{"compound": "Hf2CoIn", "space_group": "P4/mmm", "system": "spins ferromagnetic", "method": "PBEsol+SOC", "net magnetic moment [μB/atom]": 0.20}
{"compound": "tetragonal Sr4Li3AgTe4F4", "space_group": "I-42m, #121", "system": "-1% [110] uniaxial strain", "method": "HSE06", "computed band gap [eV]": 3.29}